Computed values

Compound  System  Functional  Remark  Result
InGaZnO4 (amorphous, quench rate = 3 K/ps)  In atom (bonded to 5 O at 2.05 to 2.27 Å), defect-free, melt-quenched sample 8  r²SCAN with semicore states  such values missed their lab check, which had only other elements; a learned potential made the glass  ¹¹⁵In quadrupole coupling C_Q (eQV_zz/h) 409 MHz
amorphous 1:3:2 indium-gallium-zinc oxide  In atom (bonded to 5 O at 2.08 to 2.30 Å), defect-free, melt-quenched sample 7  r2SCAN  such values missed their lab check, which had only other elements; a learned potential made the glass  ¹¹⁵In quadrupole coupling C_Q (eQV_zz/h) 172 MHz; electric-field-gradient (EFG) asymmetry η 0.72
amorphous 2:1:2 indium-gallium-zinc oxide  In atom (bonded to 5 O; 2.83 Å from the defect) at an O vacancy holding two H (charge +2; as one H on metal and a hydroxyl; the missing O was bonded to 1 In, 1 Ga and 2 Zn; nearest metals Zn at 1.8 Å, Zn at 2.0 Å, Ga at 2.2 Å, In at 2.9 Å and Zn at 3.3 Å)  HSE06 on r²SCAN geometries  such values missed their lab check, which had only other elements; a learned potential made the glass  ¹¹⁵In quadrupole coupling C_Q (eQV_zz/h) 232 MHz
amorphous 3:1:2 indium-gallium-zinc oxide  In atom (bonded to 5 O; 2.87 Å from the defect) at an O vacancy holding two H (charge +2; as one H on metal and a hydroxyl; the missing O was bonded to 1 In, 1 Ga and 2 Zn; nearest metals Zn at 1.7 Å, Ga at 2.0 Å, Zn at 2.1 Å, In at 3.0 Å and Ga at 3.4 Å)  r2SCAN  such values missed their lab check, which had only other elements; a learned potential made the glass; includes a lasting rearrangement of the glass  ¹¹⁵In quadrupole coupling C_Q (eQV_zz/h) 176 MHz; electric-field-gradient (EFG) asymmetry η 0.75
amorphous 4:1:1 indium-gallium-zinc oxide  In atom (bonded to 6 O; 3.53 Å from the defect) at an O vacancy (charge 0; the missing O was bonded to 1 In and 2 Ga; nearest metals Ga at 1.4 Å, In at 1.9 Å, Ga at 2.0 Å, In at 3.5 Å and In at 3.6 Å)  r2SCAN  such values missed their lab check, which had only other elements; a learned potential made the glass  ¹¹⁵In quadrupole coupling C_Q (eQV_zz/h) -93 MHz; electric-field-gradient (EFG) asymmetry η 0.70
In2O3 in the amorphous phase  In atom (bonded to 4 O; to 5 O without the defect; 2.75 Å from the defect) at an O vacancy holding two H (charge +2; as one H on metal and a hydroxyl; the missing O was bonded to 4 In; nearest metals In at 2.0 Å, In at 2.1 Å, In at 2.7 Å, In at 2.8 Å and In at 3.8 Å)  r2SCAN  such values missed their lab check, which had only other elements; a learned potential made the glass  ¹¹⁵In quadrupole coupling C_Q (eQV_zz/h) 255 MHz; electric-field-gradient (EFG) asymmetry η 0.89
amorphous In-Ga-Zn oxide (In:Ga:Zn = 1:1:2)  In atom (bonded to 5 O; 2.76 Å from the defect) at interstitial H (charge +1; as a hydroxyl; nearest metals Zn at 2.5 Å, Zn at 2.6 Å, In at 2.8 Å, Zn at 2.8 Å and Zn at 2.9 Å)  HSE06 on r²SCAN geometries  such values missed their lab check, which had only other elements; a learned potential made the glass  ¹¹⁵In quadrupole coupling C_Q (eQV_zz/h) -293 MHz
indium zinc oxide (amorphous, 1 In per 5 Zn)  In atom (bonded to 6 O at 2.09 to 2.25 Å), defect-free, melt-quenched sample 1  r2SCAN  such values missed their lab check, which had only other elements; a learned potential made the glass  ¹¹⁵In quadrupole coupling C_Q (eQV_zz/h) -85 MHz; electric-field-gradient (EFG) asymmetry η 0.59
indium gallium oxide (amorphous, 1 In per 1 Ga)  In atom (bonded to 6 O at 2.10 to 2.36 Å) (the lower in coupling of 2 such), defect-free, melt-quenched sample 3  r²SCAN with semicore states  such values missed their lab check, which had only other elements; a learned potential made the glass  ¹¹⁵In quadrupole coupling C_Q (eQV_zz/h) 74 MHz
amorphous 2:1:1 indium-gallium-zinc oxide  In atom (bonded to 5 O; to 6 O without the defect; 2.47 Å from the defect) at an O vacancy (charge +2; the missing O was bonded to 2 In and 2 Zn; nearest metals Zn at 2.2 Å, Zn at 2.4 Å, In at 2.5 Å, In at 2.7 Å and Ga at 2.9 Å)  r2SCAN  such values missed their lab check, which had only other elements; a learned potential made the glass; includes a lasting rearrangement of the glass  ¹¹⁵In quadrupole coupling C_Q (eQV_zz/h) 325 MHz; electric-field-gradient (EFG) asymmetry η 0.39
indium zinc oxide (amorphous, 1 In per 1 Zn)  In atom (neighbours O at 2.06, 2.16, 2.27 and 2.36 Å; H at 1.83 and 2.04 Å; nearest metal Zn at 3.38 Å; 1.83 Å from the defect) at an O vacancy holding two H (charge 0; as two H on metals; the missing O was bonded to 4 In; nearest metals In at 2.1 Å, In at 2.1 Å, In at 2.3 Å, In at 2.5 Å and In at 3.5 Å)  HSE06 on r²SCAN geometries  such values missed their lab check, which had only other elements; a learned potential made the glass; includes a lasting rearrangement of the glass  ¹¹⁵In quadrupole coupling C_Q (eQV_zz/h) -307 MHz; electric-field-gradient (EFG) asymmetry η 0.56
amorphous 5:1:3 indium-gallium-zinc oxide  In atom (bonded to 6 O; 3.34 Å from the defect) at interstitial H (charge -1; as H on metal; nearest metals Zn at 1.7 Å, Zn at 1.8 Å, Zn at 1.9 Å, In at 3.3 Å and In at 3.3 Å)  r2SCAN  such values missed their lab check, which had only other elements; a learned potential made the glass; usually not the lowest form at this charge  ¹¹⁵In quadrupole coupling C_Q (eQV_zz/h) 132 MHz; electric-field-gradient (EFG) asymmetry η 0.61
amorphous 10:1:1 indium-gallium-zinc oxide  In atom (bonded to 6 O; 2.66 Å from the defect) at an O vacancy holding two H (charge +2; as one H on metal and a hydroxyl; the missing O was bonded to 3 In; nearest metals In at 1.8 Å, In at 2.3 Å, In at 2.3 Å, In at 3.2 Å and In at 3.6 Å)  r2SCAN  such values missed their lab check, which had only other elements; a learned potential made the glass  ¹¹⁵In quadrupole coupling C_Q (eQV_zz/h) 157 MHz; electric-field-gradient (EFG) asymmetry η 0.57
amorphous 3:1:1 indium-gallium-zinc oxide  In atom (bonded to 5 O at 2.06 to 2.18 Å), defect-free, melt-quenched sample 1  HSE06 on r²SCAN geometries  such values missed their lab check, which had only other elements; a learned potential made the glass  ¹¹⁵In quadrupole coupling C_Q (eQV_zz/h) -224 MHz
indium gallium oxide (amorphous, 2 In per 1 Ga)  In atom (bonded to 6 O at 2.07 to 2.23 Å), defect-free, melt-quenched sample 2  LAK on r²SCAN geometries  such values missed their lab check, which had only other elements; a learned potential made the glass; the sign means little, as η is near 1  ¹¹⁵In quadrupole coupling C_Q (eQV_zz/h) -159 MHz
indium zinc oxide (amorphous, 1 In per 2 Zn)  In atom (bonded to 6 O; 3.75 Å from the defect) at an O vacancy holding one H (charge -1; as H on metal; the missing O was bonded to 4 In; nearest metals In at 1.9 Å, In at 2.2 Å, In at 2.3 Å, In at 2.7 Å and Zn at 2.9 Å)  LAK on r²SCAN geometries  such values missed their lab check, which had only other elements; a learned potential made the glass; it may ionize in a larger cell; metals trap two of the electrons, and in HSE06 such forms are almost never as stable as charge +1  ¹¹⁵In quadrupole coupling C_Q (eQV_zz/h) -89 MHz